Calculated properties

We ran LAK on r2SCAN geometries on Zn2SnO4 (P4122) with Mo on 12.5% of the Sn sites (1.5×10²¹ cm⁻³) (periodic array of neutral dopants, at the undoped r2SCAN lattice, no spin-orbit coupling) (remark: not checked against measurements) and found that its computed majority-channel Mo d gap-level centroid, E − E$_{VBM}$ is 1.66 eV, its computed E$_{d}$,min − E$_{V}$ for the majority-spin Mo d level in the gap is 1.56 eV, its computed upper edge of the majority-spin Mo d in-gap level relative to the VBM is 1.76 eV, its occupancy of the majority-spin in-gap Mo d level is 100 % and its Mo contribution to the Mo d level within the band gap, majority-spin channel is 72 %.